Computed values

| Crystal | Space group | Case | Method | Remark | Result |
|---|---|---|---|---|---|
| In2TeSe | R3m | sheet, 2 layers | PBEsol+D3(BJ) | doubtful | IP 4.5 eV |
| Mo4S5SeTe2 | Cm | - | PBE0@PBE | - | calculated energy gap 1.8 eV |